{"formula": "zinc-blende SiGe", "sg": "F-43m", "case": "Ir on Si's site, an ordered alloy, net spin 0 μB at charge +1 and 1 μB at charge 0", "xc": "DD-r²SCAN", "remark": "from an extrapolated curve; such barriers missed their lab check, and real ones can be far lower", "classical electron capture barrier at charge +1 from the configuration coordinate diagram [eV]": 0.58}
{"formula": "alpha-Al2O3", "sg": "R-3c", "case": "vacancy of O next to a vacancy of O, net spin 0 μB at charge 0 and 1 μB at charge -1", "xc": "DD-r²SCAN", "remark": "such barriers missed their lab check, and real ones can be far lower", "classical electron capture barrier at charge 0 from the configuration coordinate diagram [eV]": 0.17, "Marcus-theory energy barrier to electron capture, initial charge 0 [eV]": 0.08}